Simulation summary

- intermetallic Y<sub>4</sub>Pt<sub>4</sub>GaSn (P4/mbm, tetragonal): PET-OMAD-S (machine-learned potential) highest Γ-point phonon frequency of the simulation cell 199.9 cm-1, total energy with respect to the P4/m-ordered phase 1.681 meV atom⁻¹
- titanium vanadium chromium nitride (TiVCr<sub>2</sub>N<sub>4</sub>) (Pm, monoclinic): MACE-MPA-0 (machine-learned potential) highest Γ-point phonon frequency of the simulation cell 537.3 cm-1, total energy with respect to the Pmmm-ordered phase -1.696 meV atom⁻¹
- ZnMoN2 (P3m1): SevenNet-0 (machine-learned potential) highest Γ-point phonon frequency of the simulation cell 567.8 cm-1, total energy with respect to the P63/mmc-ordered phase 277.1 meV atom⁻¹
- CsTlIn<sub>2</sub>ICl<sub>3</sub> (Cm, monoclinic): PET-MAD-S 1.6 (machine-learned potential) highest Γ-point phonon frequency of the simulation cell 198.5 cm-1, total energy with respect to the Pm-ordered phase -1.964 meV atom⁻¹
- CoAl6Ge2 (P-62c): MACE-MPA-0 (machine-learned potential) highest Γ-point phonon frequency of the simulation cell 336.2 cm-1
- intermetallic Re<sub>3</sub>Pb (P4mm, tetragonal): MACE-MPA-0 (machine-learned potential) highest Γ-point phonon frequency of the simulation cell 146.4 cm-1
- La4AgZn2Al (C2/m), C2/m order: PET-OMAD-S (machine-learned potential) (remark: doubtful: it relaxed to a cell whose proportions differ from the given one's by over 8%) highest Γ-point phonon frequency of the simulation cell 219.4 cm-1, total energy with respect to the R-3m-ordered phase -6.748 meV atom⁻¹
- intermetallic LiNi<sub>2</sub> (Imma, orthorhombic): MACE-MPA-0 (machine-learned potential) highest Γ-point phonon frequency of the simulation cell 527.8 cm-1
- BeZrIrAl (P-42m): PET-OMat-S (machine-learned potential) highest Γ-point phonon frequency of the simulation cell 428.0 cm-1, total energy with respect to the F-43m-ordered phase 98.17 meV atom⁻¹
- Ag<sub>2</sub>HgSiSeTe<sub>3</sub> (Cm, monoclinic), Cm ordered phase, 50% dissimilar pairs: MACE-MPA-0 (machine-learned potential) (remark: doubtful: it relaxed to a cell whose proportions differ from the given one's by over 8%) highest Γ-point phonon frequency of the simulation cell 306.2 cm-1, energy measured from that of the Cm ordering with an unlike-pair fraction of 67% 69.83 meV atom⁻¹
- silver indium manganese telluride (AgInMnTe<sub>2</sub>) (I-4m2, tetragonal): SevenNet-l3i5 (machine-learned potential) highest Γ-point phonon frequency of the simulation cell 142.5 cm-1
- CuGeP<sub>2</sub> (Ama2, orthorhombic): SevenNet-0 (machine-learned potential) highest Γ-point phonon frequency of the simulation cell 299.8 cm-1, total energy with respect to the I-42d-ordered phase 19.43 meV atom⁻¹
- Ag<sub>2</sub>InGaSeTe<sub>3</sub> (Cm, monoclinic), Cm ordered phase, 50% dissimilar pairs: MACE-MPA-0 (machine-learned potential) highest Γ-point phonon frequency of the simulation cell 230.0 cm-1, energy measured from that of the P1 ordering with an unlike-pair fraction of 67% 27.18 meV atom⁻¹
- Ag2CdGeS3Te (Pm): PET-OMAD-S (machine-learned potential) highest Γ-point phonon frequency of the simulation cell 379.3 cm-1, total energy with respect to the Cm-ordered phase 6.226 meV atom⁻¹
- manganese oxide (MnO) (R-3m, rhombohedral), -3.6% (0001) biaxial strain: r2SCAN highest Γ-point phonon frequency of the simulation cell 506.2 cm-1, highest spin moment of any atom 4.426 μB, ΔE vs. the undeformed cell 27.24 meV atom⁻¹, half-trace of the in-plane stress tensor (compression negative) -11.63 GPa [experiment: unstrained MnO (NaCl type, rhombohedrally distorted, R-3m): ordered moment = 4.7 μB (for Mn)]
- sodium copper indium selenide (NaCuIn<sub>2</sub>Se<sub>4</sub>) (Ama2, orthorhombic): SevenNet-0+D3(BJ) (machine-learned potential) highest Γ-point phonon frequency of the simulation cell 250.1 cm-1, total energy with respect to the I-42m-ordered phase 45.88 meV atom⁻¹
- ordered Sn<sub>0.5</sub>Si<sub>0.5</sub>O<sub>2</sub> (P321, trigonal): rigid-ion Morse (force field) highest Γ-point phonon frequency of the simulation cell 1055 cm-1
- sodium zinc aluminum selenide (NaZn<sub>2</sub>AlSe<sub>4</sub>) (Aem2, orthorhombic): PET-OMAD-S (machine-learned potential) highest Γ-point phonon frequency of the simulation cell 373.9 cm-1, total energy with respect to the I-42m-ordered phase 16.87 meV atom⁻¹